First-principles data

GGA-PBE gives the (11-20) BeZnSTe surface in No. 160 (7.8 Å film) an electron affinity of 3.35 eV.